DFT results

compound, space group, system, functional, remark, result
tetragonal SrTiO3, I4/mcm, "Rh_Ti defect, total spin moment of 2 μB in the +1 charge state and 1 μB in the 0 charge state", HSE06 + one-dimensional multiphonon theory, "the carrier changes its orbital on the way; depends on the cell's size; may include a distortion of the host itself; from an extrapolated curve; near or past the s-wave limit, so it only shows fast capture; such values missed their lab check badly, and real capture can be far faster", "direct multiphonon-emission cross section for valence-band hole capture at room temperature, q = 0 2.6e-14 cm²; direct multiphonon-emission cross section for valence-band hole capture at 150 K, q = 0 3.8e-14 cm²; direct multiphonon-emission cross section for valence-band hole capture at 450 K, q = 0 2e-14 cm²; C_p (300 K, direct multiphonon capture, defect charge q = 0 before capture) 1.7e-07 cm³/s; activation energy of the hole capture cross section near 300 K for charge state 0 -0.02 eV"
amorphous In-Ga mixed oxide with a molar In-to-Ga ratio of 1:5, -, "Ga atom (neighbours O at 1.90, 1.91 and 1.93 Å; H at 1.54 Å; nearest metal Ga at 2.86 Å; 1.54 Å from the defect) at interstitial H (charge -1; as H on metal; nearest metals Ga at 1.5 Å, Ga at 3.0 Å, Ga at 3.0 Å, Ga at 3.2 Å and Ga at 3.3 Å)", r2SCAN, "not checked against measurements; a learned potential made the glass; usually not the lowest form at this charge; without the cell's charged background, about 0.2 eV higher per unit of positive charge; with the core hole its sign may differ", initial-state Ga 1s core-level shift (CLS) from the mean Ga binding energy in the defect-free film -0.13 eV; initial-state Ga 1s core-level shift (CLS) from the same atom's binding energy in the pristine structure -0.68 eV
"free-standing Hf0.5Zr0.5O2 slab (parent phase: tetragonal P42/nmc, orientation: (101), cation layers: 3)", -, "Miller indices referred to a 3.6 × 3.6 × 5.2 Å cell, alternating Hf and Zr planes, 4 O each replaced by 2 F per surface per 45 Å² cell", one-shot HSE06 on r2SCAN+rVV10 orbitals and geometries, not checked against measurements; it may have no barrier to the lower form; only metastable; the k-mesh can miss a band edge, ionization energy (IE) on the side with the higher vacuum energy 11.17 eV; IE (lower-E_vac face) 11.12 eV; EA (higher-vacuum-level surface) 4.90 eV; electron affinity (EA) on the lower-vacuum-level side 4.84 eV; calculated band-gap energy (counting any surface states) 6.28 eV
carbon-doped oxide (SiCOH) with one CH3 for every three Si (amorphous Si30C10O55H30 model), -, "reaction Si-CH3 + HBr → Si-Br + CH4 of one molecule with one Si-CH3 bond, a single 1.83 Å bond, picked for its low TS energy, between the attacked Si (bound to 3 O, 1 C) and the leaving C (bound to 3 H, 1 Si, angles to the bond 110°, 110°, 112°)", r2SCAN+rVV10, not checked against measurements; the glass is a bond-switching model, E(pre-reaction complex) − E(empty glass) − E(free molecule) -0.23 eV
hafnium oxide (HfO2), Pca21, "C_O-F_O associate, q = +2, S = 1/2, 3-fold and 3-fold coordinated O sites with mean Hf–O distances of 2.10 and 2.10 Å, approximate C1 symmetry", r2SCAN on HSE06 geometries, the electron may be partly the host's own, net spin magnetization summed over all C sites 0.62 electrons; net spin magnetization summed over all F sites 0.02 electrons; net spin magnetization summed over all Hf sites 0.13 electrons; net spin magnetization summed over all O sites 0.23 electrons
Mo3Al, Pm-3n, "Re on Mo's site, rich limits set by the pure elements or spontaneous vacancies, ignoring other compounds", RPBE on r2SCAN geometries, not checked against measurements, "solution energy of Re under Mo-rich conditions, relative to bulk Re 0.08 eV; solution energy of Re under Al-rich conditions, relative to bulk Re -0.23 eV"
H2O* → OH* + H* on Mo(110) precovered with 8.9 Cl/nm², -, A = 1.12 nm², harmonic transition-state theory on r2SCAN+rVV10//rev-vdW-DF2, "the same calculation in rev-vdW-DF2 missed its lab check on clean surfaces' barriers; the barrier may be too high, as the path starts above the reactants' lowest state; the layer rearranges into a higher form than its reference, and a lower one may exist", "log₁₀ of the forward rate constant k_f (s⁻¹) at 200 °C 1.7; log₁₀ of the forward rate constant k_f (s⁻¹) at 300 °C 3.1; log₁₀ of the forward rate constant k_f (s⁻¹) at 400 °C 4.1; base-10 logarithm of the reaction probability per incident gas molecule at 300 °C, if not blocked by the layer -8.6"
gallium arsenide (GaAs), -, "Ni_i diffusion, path: the lowest for long-range travel, charge 0", r2SCAN, this method missed its lab check, "lowest eigenvalue of the saddle-point elastic dipole tensor relative to the orientation-averaged ground state (positive for lattice expansion) -2.1 eV; middle principal value of the elastic dipole difference between the transition state and the orientational average of the ground state, positive for expansion -1.4 eV; largest eigenvalue of ΔP_ij = P_ij(saddle) − ⟨P_ij(ground state)⟩ averaged over orientations (positive for lattice expansion) 0.9 eV"
zinc oxide (ZnO), -, "Al_Zn defect, charge +1, C3v symmetry, local vibrational mode: the highest of 5, 2-fold degenerate", PBEsol at r2SCAN's lattice, "its lab check passed, but had no case like this", harmonic frequency 670 1/cm
B at the Σ27 (115)[1-10] symmetric tilt grain boundary in fcc Cu, -, "most stable site, one solute atom per 1.00 nm²", r2SCAN, -, closest B-Cu separation at the solute atom 2.00 Å; q_Bader of the B solute -0.33 e; Voronoi polyhedral volume of the B solute atom 7.3 Å³
wurtzite GaN, P63mc, "S on N's site next to a vacancy of Ga, net spin 2 μB at charge 0 and 1 μB at charge -1", HISS + one-dimensional multiphonon theory with HSE06 coupling, "from an extrapolated curve; such values missed their lab check badly, and real capture can be far faster", "electron capture cross-section σ_n at room temperature via direct multiphonon emission, defect charge q = 0 before capture 3.8e-22 cm²"
cyclo[CH2CH2CH2CH2CH2CH2] adsorbed on Si-terminated C49-TiSi2(021) (axes a < c < b), -, -, RPBE//rev-vdW-DF2, the same calculation in rev-vdW-DF2 missed its lab check, chemisorption or physisorption energy (negative if bound) 0.24 eV; ΔE_form (ref. CH4(g) and H2(g)) 4.96 eV
amorphous Al2O3 on amorphous InGaZnO4, -, added F atom (bonded to 3 Al at 1.92 to 2.08 Å; 1.3 Å into the amorphous Al2O3 from the interface) at W on Ga's site with added F (charge +2; at the interface) in a stack, PBEsol ΔSCF on HSE06 geometries, atoms' shifts narrowly missed their lab check; one small model of the interface; includes a wider rearrangement of the stack; atoms move off their sites, "core-level F 1s binding energy (on a scale that puts the mean O 1s line of the amorphous Al2O3 at 531 eV, calibrated to one measured line of each element) 686.49 eV"
gaseous PCl2(hmds), -, name: (bis(trimethylsilyl)amino)dichlorophosphine, r2SCAN-D4//ωB97X-D3(BJ), not checked against measurements, IE_v 8.59 eV; adiabatic ionisation potential (AIP) 7.86 eV; EA_adiab 1.30 eV; first VDE of the corresponding monoanion 3.27 eV
the reaction Si2H6* → 2 SiH3* on Ir(111) precovered with 3.1 acac per nm², -, "1.61 nm² cell, acac: acetylacetonate", rev-vdW-DF2, "this method missed its lab check on clean surfaces' barriers; it may split as it lands; the layer has a lower arrangement that the search missed; the layer rearranges into a higher form than its reference, and a lower one may exist; the search may have missed a lower arrangement of the layer; the path may rise further; only an estimate, as no saddle converged", "E_TS − E_IS, with the adsorbed reactant as initial state 0.56 eV"
hexagonal La2O3(0001) hydroxylated to 10.0 OH groups per nm², -, "band of the O-H stretch of hydrogen-bonded OH bonded to three La (one mode per cell) at the reacting site after the step O-H* + O-HfCl3* → (O)2HfCl2* + HCl (earlier: HfCl4 binds at O-H and loses Cl as HCl), simulation cell of 1.2 nm²", PBEsol, "not checked against measurements; one of several forms of this termination; the product may have lower forms; rough, from few k-points", "integrated IR absorption intensity per cell, summed over both in-plane polarisations 980 km/mol"